With r²SCAN, we obtain for the (0001) surface plane of IrAl3 in P6_3/mmc (Na3As prototype, 15.5 Å slab, stepped termination, a = 8.53 Å, b = 8.53 Å, γ = 60°, on one of the two slab faces, Al atom lying 2.31 Å below the outermost atom) (remark: r2SCAN probably overstates the clean faces' magnetism; may depend on the slab's thickness) a net Bader charge of 1.83 e and a nearest Al–Ir separation of 2.487 Å. With r²SCAN, we obtain for the (1 1 0) surface plane of VC in Fm-3m (16.1 Å slab model cleaved along a stepped path, 4.14 Å by 5.86 Å cell, C atom 1.38 Å deeper than the atom nearest the vacuum) (remark: r2SCAN probably overstates the clean faces' magnetism; the slab has begun to turn into another phase) a net Bader charge of -1.48 e and a nearest C–V separation of 1.868 Å.